Simulation summary

- Ca₂GaSbSe₅ (Cmc2₁): r2SCAN+rVV10 vibrational free energy (50 K) 24 meV/atom, vibrational free energy (100 K) 19 meV/atom, vibrational free energy (200 K) -5 meV/atom, vibrational free energy (298 K) -40 meV/atom, vibrational free energy (600 K) -192 meV/atom, vibrational free energy (1000 K) -452 meV/atom
- Mg14ZnNiO16 (P4/mmm), at 600 K: r2SCAN+U lattice thermal conductivity 13 W/(m K), isotopically pure lattice thermal conductivity 13 W/(m K), lattice thermal conductivity in 100 nm grains 7.6 W/(m K), lattice thermal diffusivity 3.2 mm²/s, isochoric heat capacity 4.12 MJ/(m³ K), heat capacity weighted anharmonic linewidth percent of frequency 2.4
- zircon-type holmium orthovanadate, T/K = 300: r2SCAN lattice thermal conductivity within one 100 nm grain (a) 5.0 W/(m K), lattice thermal conductivity within one 100 nm grain (b) 5.0 W/(m K), lattice thermal conductivity within one 100 nm grain (c) 6.6 W/(m K)
- FeO₆RhTe (P4₂nm): r2SCAN+U and HSE06 (remark: signs depend on the cell's orientation) piezoelectric strain coefficient (d15) 3.4 pC/N, piezoelectric strain coefficient (d31) 1.4 pC/N, piezoelectric strain coefficient (d33) -2.1 pC/N